Computed values

Q: What does HSE give for an O vacancy near the interface of amorphous HfO2 on amorphous InGaZn4O7 (2.0 Å into the amorphous InGaZn4O7 from interface 2, total charge +1, reaction: H in the O vacancy → the vacancy + H on a nearby anion) (remark: one path at one site in one model; may include a change elsewhere in the stack; not checked against measurements)?
A: The forward barrier height is 1.93 eV, the reverse activation energy is 1.64 eV and the reaction energy (negative = exothermic) is 0.28 eV.

Q: What does r2SCAN+rVV10 give for an O vacancy near the interface of Al2O3 on GaN(0001) (0.8 Å into the amorphous Al2O3 from interface 1, the Ga face, (0001), of GaN against Al2O3, total charge 0, reaction: the O vacancy + H2 → 2 H on its cations) (remark: one path at one site in one model; not checked against measurements)?
A: The forward barrier height is 1.25 eV, the reverse activation energy is 2.14 eV and the reaction energy (negative = exothermic) is -0.89 eV.

Task: estimate the HSE result for O-vacancy defect near the interface of an amorphous HfO$_2$ film on amorphous InGaZnO$_4$ (2.0 Å into the amorphous InGaZnO4 from interface 2, total charge 0, reaction: the O vacancy + H2 → 2 H on its cations) (remark: one path at one site in one model; not checked against measurements).
Answer: forward barrier height 0.89 eV, reverse activation energy 1.14 eV and reaction energy (negative = exothermic) -0.25 eV

Q: What does HSE give for a regular Zn-O bond near the interface of amorphous SiO2 on amorphous InGaZnO4 (0.6 Å into the amorphous SiO2 from interface 1, total charge 0, reaction: Zn-O + HCl → Zn-Cl + H-O) (remark: one path at one site in one model; not checked against measurements)?
A: The forward barrier height is 2.56 eV, the reverse activation energy is 0.34 eV and the reaction energy (negative = exothermic) is 2.22 eV.

Task: estimate the HISS result for a regular Al-O bond near the interface of amorphous Al$_2$O$_3$ on bixbyite In$_2$O$_3$(001) (2.8 Å into the amorphous Al2O3 from interface 1, total charge 0, reaction: Al-O + H2 → Al-H + H-O) (remark: one path at one site in one model; the bonds that change differ from those named; not checked against measurements).
Answer: forward barrier height 0.99 eV, reverse activation energy 0.84 eV and reaction energy (negative = exothermic) 0.15 eV

Task: estimate the r²SCAN result for a Si dangling bond (backed by three C) near the interface of SiO2 on 4H-SiC(1-100) (0.3 Å into the 4H-SiC from interface 2, total charge 0, reaction: Si• + H2 → Si-H + H) (remark: one path at one site in one model; a doubtful saddle; no saddle lies above both ends; the same calculation in HSE06 missed its lab check).
Answer: forward barrier height 0.75 eV

Task: estimate the HSE result for O-vacancy defect near the interface of an amorphous ZrO$_2$ film on amorphous Al$_2$O$_3$ (5.4 Å into the amorphous ZrO2 from interface 1, total charge +1, reaction: H in the O vacancy → the vacancy + H on a nearby anion) (remark: one path at one site in one model; not checked against measurements).
Answer: forward barrier height 2.11 eV, reverse activation energy 0.15 eV and reaction energy (negative = exothermic) 1.96 eV

Task: estimate the RPBE result for the O_3≡Si• center near the Si(001)/nitrided SiO$_2$ interface (5.8 Å into the amorphous SiO2 from interface 1, total charge 0, reaction: Si-H → bare Si + H on a nearby anion) (remark: one path at one site in one model; the same calculation in HSE06 missed its lab check).
Answer: forward barrier height 3.41 eV, reverse activation energy 1.05 eV and reaction energy (negative = exothermic) 2.35 eV

Task: estimate the r²SCAN result for near-interface regular Si-Si bond in Si$_4$O$_5$N$_2$ on Si(001) (0.1 Å into the amorphous Si4O5N2 from interface 2, total charge 0, reaction: among the atoms of Si-Si + H2O, a step that breaks Si-Si and O-H and forms Si-H, Si-O and Si-H) (remark: one path at one site in one model; a more direct path may be much lower; not checked against measurements).
Answer: forward barrier height 2.04 eV and reverse activation energy 0.66 eV

Q: What does HISS give for a Si dangling bond with three Si back-bonds near the SiO$_2$/Si$_{0.75}$Ge$_{0.25}$(001) interface, the Si$_{0.75}$Ge$_{0.25}$ strained to Si (0.8 Å into the Si0.75Ge0.25 from interface 2, total charge 0, reaction: Si• + HCl → Si-Cl + H) (remark: one path at one site in one model; the released atom ends up bonded, not free; not checked against measurements)?
A: The forward barrier height is 0.56 eV, the reverse activation energy is 1.41 eV and the reaction energy (negative = exothermic) is -0.85 eV.

Q: What does RPBE give for an As dangling bond (backed by one As, one Ga and one In) near the interface of Al2O3 on As-terminated In0.5Ga0.5As(001) (1.4 Å into the In0.5Ga0.5As from interface 2, the lower As-terminated (001) face of In0.5Ga0.5As against Al2O3, total charge 0, reaction: among the atoms of As• + H2O, a step that breaks O-H and forms As-H) (remark: one path at one site in one model; a more direct path may be much lower; the reactants have a lower arrangement; not checked against measurements)?
A: The forward barrier height is 0.18 eV.

Task: estimate the r2SCAN+rVV10 result for a regular Si-O bond near the interface of SiO2 on the polar faces of GaN (1.3 Å into the amorphous SiO2 from interface 1, the Ga face, (0001), of GaN against SiO2, total charge 0, reaction: among the atoms of Si-O + H2, a step that breaks Ga-O and H-H and forms Ga-H and O-H) (remark: one path at one site in one model; a more direct path may be much lower; not checked against measurements).
Answer: forward barrier height 2.66 eV and reverse activation energy 2.44 eV